Calculated properties

Na$_2$ZrCl$_6$ (sodium hexachlorozirconate) (R-3, #148), two-dimensional structure, layer count 2
functional: MS-PBEl
electron affinity (EA): 4.06 eV

FeTi$_2$Si$_2$ (P4/mbm, #127)
functional: PBEsol
polycrystalline transverse sound velocity: 4.662 km s⁻¹
θ$_D$ from the mean sound velocity: 646.0 K

Ti$_3$VC$_3$N (Cm, #8)
functional: r2SCAN
DOS within ~0.4 eV of E$_F$: 0.327 states/eV per atom

tetragonal BaNi$_2$P$_4$
functional: SCAN
computed band gap: 0.00 eV

Ba$_2$MgAu$_4$Si$_3$ (P-4m2, #115), neutral N interstitial defect (N$_{\mathrm{i}}$), supercell size: 40 atoms
functional: r2SCAN
DOS within ~0.4 eV of E$_F$: 0.359 states/eV per atom

K2Pb2Ge2O7 (P-3)
functional: r2SCAN
cell volume per atom: 17.7 Å³/atom

HfZr2W3N6 (P3)
functional: r2SCAN
DOS within ~0.4 eV of E$_F$: 0.160 states/eV per atom
HfWN$_2$–ZrWN$_2$ mixing energy (P-6 endmembers as reference): -0.333 meV per atom

Zr$_6$RhAl$_2$ (P-62m, #189), Hg substitutional on Al (HgAl), 1-in-6 replacement
functional: mBEEF
remark: doubtful: it includes the strain energy of another functional's geometry
ΔE$_{sub}$: 0.53 eV